First-principles data

Cu₂HgSiTe₄ (space group Pmn2₁)
functional: r²SCAN
density ρ: 6.416 g/cm^3
⟨dNN⟩: 2.586 Å
lattice parameter along the a axis: 8.643 Å
lattice parameter b: 7.343 Å
unit cell dimension c: 7.064 Å
average nearest-neighbor distance at the 4-coordinate Te site: 2.638 Å
lab value: Cu2HgSiTe4 (tetragonal, I-42m): density = 6.5416 g/cm³ (calculated from X-ray cell)

SnPbGe₂ (space group Cc)
functional: r²SCAN
density ρ: 6.478 g/cm^3
⟨dNN⟩: 2.673 Å
lattice parameter along the a axis: 8.787 Å
lattice parameter b: 15.21 Å
unit cell dimension c: 8.457 Å
angle between the a and c axes of the conventional cell: 121.2 deg

Ta₅Zn₃ (space group I4/mcm)
functional: r²SCAN
density ρ: 13.94 g/cm^3
⟨dNN⟩: 2.644 Å
lattice parameter along the a axis: 10.22 Å
unit cell dimension c: 5.020 Å
average nearest-neighbor distance at the 10-coordinate Zn site: 2.747 Å

ZrIrCuAl (space group P4₂/mmc)
functional: r²SCAN
density ρ: 9.960 g/cm^3
⟨dNN⟩: 2.737 Å

lithium hexafluoroantimonate (space group Fm3̄m)
functional: r²SCAN
density ρ: 3.446 g/cm^3
⟨dNN⟩: 1.903 Å
lattice parameter along the a axis: 7.763 Å
average nearest-neighbor distance at the 6-coordinate Li site: 1.991 Å

Rb₂PbSe₂ (space group Ibam)
functional: HSE
density ρ: 4.389 g/cm^3
⟨dNN⟩: 3.150 Å
lattice parameter along the a axis: 8.138 Å
lattice parameter b: 13.66 Å
unit cell dimension c: 7.294 Å
average nearest-neighbor distance at the 2-coordinate Se site: 2.967 Å

Ni₃Pt₅Si₄ (space group I4̄2m), I4̄2m site ordering, fraction of unlike pairs = 58%
functional: r²SCAN
density ρ: 12.24 g/cm^3
⟨dNN⟩: 2.374 Å
lattice parameter along the a axis: 5.573 Å
unit cell dimension c: 11.04 Å

Mn₆AlGe (space group P6̄m2)
functional: r²SCAN
remark: not the ground state
density ρ: 6.301 g/cm^3
⟨dNN⟩: 2.692 Å
lattice parameter along the a axis: 5.455 Å
unit cell dimension c: 4.390 Å
average nearest-neighbor distance at the 12-coordinate Al site: 2.710 Å

LaLuAg₂O₆ (space group R32)
functional: r²SCAN
density ρ: 8.041 g/cm^3
⟨dNN⟩: 2.136 Å
lattice parameter along the a axis: 5.797 Å
unit cell dimension c: 13.32 Å
average nearest-neighbor distance at the 6-coordinate Ag site: 2.108 Å

IrAsO2F6 (space group Cmmm)
functional: HSE06+D3
density ρ: 4.896 g/cm^3
⟨dNN⟩: 1.795 Å
lattice parameter along the a axis: 5.878 Å
lattice parameter b: 8.151 Å
unit cell dimension c: 5.850 Å
average nearest-neighbor distance at the 2-coordinate As site: 1.587 Å

ytterbium(II) chloride (space group P3̄m1)
functional: HSE06+D3
density ρ: 4.924 g/cm^3
lattice parameter along the a axis: 4.037 Å
lab value: YbCl2 (Pbca): density = 5.27 g/cm³

Zr₆InBi (space group Pm3̄)
functional: r²SCAN
density ρ: 7.923 g/cm^3
⟨dNN⟩: 2.888 Å
lattice parameter along the a axis: 5.673 Å
average nearest-neighbor distance at the 14-coordinate Zr site: 3.297 Å